First-principles data

| crystal | space group | case | method | remark | result |
|---|---|---|---|---|---|
| tetragonal InCuSn₂ | #123 | on the lattice of Ag2CuIn | vdW-DF-cx | - | calculated E_gap 0.0 eV |
| trigonal ZrSrF₆ | #149 | - | DFT (PBEsol) | without LO-TO splitting | maximum zone-center phonon frequency (no LO-TO splitting) 591 cm⁻¹ |